Computed values

Compound	Symmetry	Case	Functional	Remark	Result	measured
Al2Ga4SbPAs4	Cm	-	r2SCAN meta-GGA	-	hole effective mass mh* harmonically averaged over directions 0.183 m0	-
SrZrN2	I-42d	at 1.5 GPa	HSE06 hybrid DFT	-	theoretical energy band gap 3.27 eV	-
InGaAl₂BP₅	Cm	-	PET-OMAD-S (machine-learned potential)	-	lowest zone-centre optic mode frequency (negative when imaginary) 64.60 cm^-1	-
ordered Pd₄Te₀.₅Se₀.₅	C2	+1% biaxial strain in the (001) plane	r2SCAN meta-GGA	-	distance from selenium to the furthest atom in its first coordination sphere 2.626 Å; out-of-plane strain normal to (001) -1.649 %	-
ZrPt2S3Se3	P3m1	-	HSE06+D3	-	theoretical Eg (direct) 1.643 eV	-
TlCoF₆	R3̄	-	PET-OMat-S (machine-learned potential)	without LO-TO splitting	top zone-centre optical mode 487 cm^-1	-
PdZrF₆	R3̄	at 6 GPa	TM	-	N(E) within ~0.2 eV of EF 1.090 states/eV per atom	-
Fe₃Pt₂Ni	C2/m	at 9 GPa	HSE06 hybrid DFT	-	magnetic moment 1.85 μ_B/atom	-
Rb₂LaReN₄	I4̄	at 0.5 GPa	DFT (PBEsol)	-	average volume per atom 20.7 A^3/atom	-
CsMnBr3	P63/mmc	-1% biaxial strain in the (0001) plane	PBEsol+DMFT	not the ground state	largest screened d-shell local moment in the paramagnetic phase 4.845 Bohr magnetons; maximum short-time (τ = 0) d-shell moment 4.861 Bohr magnetons	-
Bi₄As₂Te₃	P3̄m1	-	SevenNet-l3i5+D3(BJ) (machine-learned potential)	-	average volume per atom 30.2 A^3/atom	-
SrCaAu₂Si₂	P3̄m1	-	r2SCAN meta-GGA	-	heat of formation -0.71 eV/atom	-
YPd4Cu2Si	R-3m	-	DFT (PBEsol)	-	average volume per atom 14.9 A^3/atom	-
AuSn₄	I4₁/a	-	LAK	-	theoretical energy band gap 0.00 eV	-
Mn₃FeCo₄	I4/mmm	-	MEAM (force field)	-	θD from the mean sound velocity 403.3 K	-
Pb₄GeS₅	I4	-0.8% biaxial strain in the (001) plane	HSE06 hybrid DFT	-	strong-absorption onset (α = 10 μm⁻¹) 1.863 eV; reflectivity R(λ = 589 nm) 42.12 %; refractive index at 589 nm 4.560; extinction coefficient k at 589 nm 0.775; refractive index at 193 nm 1.043; extinction coefficient k at 193 nm 1.935	-
BN	Fmm2	+3% shear strain between [100] and [010]	rev-vdW-DF2	-	electron effective mass 0.47 m0	-
In₃GaAl₂As₅P	Cm	-	HSE06 hybrid DFT	-	theoretical energy band gap 1.38 eV	-
Sc₄AsSe₄	C2/m	-	DFT (PBEsol)	-	N(E) within ~0.2 eV of EF 0.259 states/eV per atom; Hill shear modulus 45.15 GPa; Young's modulus (Voigt–Reuss–Hill average) 109.8 GPa; polycrystalline Poisson's ratio ν (Hill average) 0.216; aggregate compressional wave velocity VP 5.050 km/s; transverse acoustic velocity vT in polycrystalline form 3.038 km/s	-
LaZnGe	P6₃/mmc	-	r2SCAN meta-GGA	-	heat of formation -0.79 eV/atom	-
Pd₂SiS₆	C2/m	-	rev-vdW-DF2	-	average volume per atom 18.9 A^3/atom	-
Sr₃Mg₂Ag₂Bi₄	P3̄m1	-2.4% biaxial strain in the (0001) plane	HSE06 hybrid DFT	-	theoretical Eg (direct) 0.207 eV	-
scheelite-type LuVO4	I41/a	+3% uniaxial strain along [110]	r2SCAN meta-GGA	-	theoretical Eg (direct) 2.781 eV	unstrained LuVO4 (I41/amd): band gap 3.8 eV (single crystal)
Rb2PtF5	P4/mmm	-	PET-MAD-S 1.6 (machine-learned potential)	-	average volume per atom 19.6 A^3/atom	-